First-principles data

compound  space group  system  method  remark  result  expt.
HgZnSe2  I-42d  (110) surface, 10.4 Å film  N12-SX  -  ionization energy 5.83 eV  -
Fe3GeTe2  P63/mmc  sheet, 2 layers  HSE06+D3(BJ)  -  theoretical band gap 0.00 eV  -
LaCu6In6  C2/m  Au substituting for Cu (site 1 of 2), 1 in 12  HSE12s  -  density of states within about 0.4 eV of the Fermi level 0.218 states/eV per atom  -
CsRb2IrO4  I-4m2  -  r²SCAN  -  largest spin moment on one atom 0.784 μB  -
SrTa4O11  P6322  Sc incorporated on the Ta sublattice (site 1 of 2), substituted fraction x = 1/8  optPBE-vdW  -  substitution energy 3.83 eV  -
Ti10Sn7  P-31m  Mo incorporated on the Ti sublattice (14-fold site), substituted fraction x = 1/20  HSE  -  density of states within about 0.4 eV of the Fermi level 0.549 states/eV per atom  -
KLi2SbSe4  I-42m  (1 0 0) facet, 7.0-Å-thick slab  GGA-PBEsol  -  ionization energy 5.84 eV  -
TiMo3Se8  P-6m2  neutral H interstitial, 36-atom cell  r2SCAN+D3(BJ)  -  density of states within about 0.4 eV of the Fermi level 0.206 states/eV per atom  -
Yb2Sn  P63/mmc  neutral Xe interstitial, 36-atom cell  r2SCAN-L  -  density of states within about 0.4 eV of the Fermi level 0.176 states/eV per atom  -
ordered GaP0.8Sb0.2  Cm  (0 1 0) facet, 5.9-Å-thick slab  GGA-PBEsol  -  surface energy 0.80 J/m2  -
SnGe5  P-3m1  neutral vacant Ge site (site 3 of 5), 36 atoms per supercell  r²SCAN  doubtful  density of states within about 0.4 eV of the Fermi level 0.190 states/eV per atom  -
HfTa5N6  P-3m1  neutral N vacancy (site 1 of 3), 48-atom cell  GGA-PBEsol  -  density of states within about 0.4 eV of the Fermi level 0.323 states/eV per atom  -
La4YCu5  P4/mmm  K incorporated on the La sublattice (14-fold site), with 12.5% potassium  LDA  -  density of states within about 0.4 eV of the Fermi level 0.920 states/eV per atom  -
SrPtO3  Cmcm  neutral vacant Pt site, 30 atoms per supercell  PBEsol+SOC  doubtful: the moment doesn't fit the electron count, so bands are partly filled on this k-mesh  theoretical widest gap near the Fermi level 0.462 eV; theoretical gap between filled and empty levels 0.000 eV  -
ramsdellite TiO2  Pnma  Cr substituting for Ti, 1 in 8  r2SCANh  -  theoretical widest gap near the Fermi level 2.000 eV; theoretical gap between filled and empty levels 2.000 eV; net spin moment of the cell 2 μB; largest spin moment on one atom 1.772 μB  undoped TiO2 (phase not stated): band gap 3.0 eV (bulk)
CaPtGe  P21/c  (0 0 1) facet, 13.9-Å-thick slab  PET-OMAD-S (machine-learned potential)  -  surface energy 1.25 J/m2  -
theta-alumina  -  H incorporated on the O sublattice (site 2 of 3), substituted fraction x = 1/36  HSE  doubtful: it includes the strain energy of another functional's geometry  substitution energy 8.68 eV  -
V4Fe5Al  P4/mmm  -  GGA-PBEsol  -  energy of formation -0.27 eV/atom  -
Pt5Al  P4/mmm  (1 1 0) facet, 9.8-Å-thick slab  mBEEF  -  work function 5.50 eV  -
AuIn2Sn2Sb  R-3m  (11-20) surface, 8.1 Å film  HSE  -  theoretical band gap 0.00 eV  -
CaTi2Ir2  I4/mmm  -  r²SCAN  -  density of states within about 0.2 eV of the Fermi level 0.778 states/eV per atom  -
D019 WIr3  -  (10-11) facet, 12.9-Å-thick slab  r²SCAN  -  mean distance to the nearest neighbour 2.646 Å; distance between the film's outermost nuclei 12.11 Å; shortest distance between two atoms 2.584 Å  -
HfSnO4  Pnc2  -  OFR2  -  mean electron mass 0.42 m_e  -
CaBiS2Br  C2/m  -  GGA-PBEsol  -  mean electron mass 0.36 m_e  -
Pb3SnSe2Te2  Cm  (0 1 0) facet, 11.0-Å-thick slab  TM  -  ionization energy 4.49 eV  -
Sr2Ag3In6  P-62m  (10-10) facet, 14.6-Å-thick slab  HSE  doubtful  density of states within about 0.2 eV of the Fermi level 0.276 states/eV per atom  -
MgZr6Sn  P-6m2  -  LDA  -  density of states within about 0.4 eV of the Fermi level 0.945 states/eV per atom  -
Ta2VSi2  P4/mbm  Hf substituting for V, 1 in 6  revTPSS  doubtful: it includes the strain energy of another functional's geometry  substitution energy -0.14 eV  -
In4Ga3AlSb8  Cm  Si substituting for Ga (site 2 of 3), 1 in 6  GGA-PBEsol  doubtful: it relaxed to a cell whose proportions differ from the given one's by over 8%  theoretical gap between filled and empty levels 0.000 eV  -
Zr3PdAu2Zn3  P-62m  -  vdW-DF3-opt1  doubtful: it includes the strain energy of another functional's geometry  energy of formation -0.53 eV/atom  -
BaYCuSe3  P21/m  (0 1 0) facet, 8.2-Å-thick slab  HSE  -  mean distance to the nearest neighbour 2.642 Å; distance between the film's outermost nuclei 7.112 Å; shortest distance between two atoms 2.366 Å  -
ordered Zr0.5Ti1.5CSe  P3m1  vanadium incorporated on the Ti sublattice (site 3 of 3), with 16.7% vanadium  r²SCAN  -  lattice constant a 3.317 Å; lattice constant c 11.77 Å; mean distance from the doped site to its 3 nearest neighbours 2.131 Å; change in volume per atom -1.192 %  -